DFT-r2SCAN run on Si on the Al site at the (112)[1-10] symmetric tilt grain boundary in θ-CuAl₂, preferred segregation site, areal solute density 1/0.83 nm⁻² finished: nearest Cu neighbor distance of the Si solute = 2.36 Å, nearest Al neighbor distance of the Si solute = 2.55 Å, V_Voronoi of the Si solute = 14.5 Å³